First-principles data

At the PET-OMat-S (machine-learned potential) level, Cd₂Zn₃HgS₅Te in #1 shows a transverse elastic wave velocity in the polycrystal of 2.095 km s⁻¹ and a Debye temperature Θ_D from the average sound velocity of 240.4 K.

According to r2SCAN meta-GGA, a Se_S center (site 2 of 5) in TaW₃S₅Te₃ in #6 (1 in 10) has a D(E) averaged from about 0.4 eV below to about 0.4 eV above E_F of 0.310 states/eV per atom.

At the N12 level, a (010) film of Co2Ni3As2 (about 11 Å thick (on the ordered crystal's own axes)) shows a D(E) averaged from about 0.2 eV below to about 0.2 eV above E_F of 1.012 states/eV per atom, a spin polarization near E_F of -24.46 % and a highest spin magnetic moment among all atomic sites of 1.105 μ_B.

According to DFT-LDA, a neutral V_As center (site 1 of 5) in ordered GaP₀.₃₇₅As₀.₆₂₅ in #160 (48-atom cell) (remark: doubtful) has a net spin magnetic moment per cell of 0.260 μ_B and a highest spin magnetic moment among all atomic sites of 0.022 μ_B.

At the PET-OMat-S (machine-learned potential) level, CaMgSi₂P₄ in #82 shows a volume of 21.5 Å³/atom.

At the TM level, a neutral In_Sb center (next to 4 In) in In₃AlAs₂Sb₂ in #25 (32-atom cell) (remark: doubtful: the moment doesn't fit the electron count, so bands are partly filled on this k-mesh) shows a net spin magnetic moment per cell of 0.511 μ_B and a highest spin magnetic moment among all atomic sites of 0.059 μ_B.

According to r2SCAN+rVV10, a neutral V_S center (site 3 of 4) in ZrMoS₄ in #164 (48-atom cell) has a D(E) averaged from about 0.4 eV below to about 0.4 eV above E_F of 0.304 states/eV per atom.

At the MACE-MPA-0 (machine-learned potential) level, Nb₅Mo₄Cu in #123 shows a volume of 16.6 Å³/atom.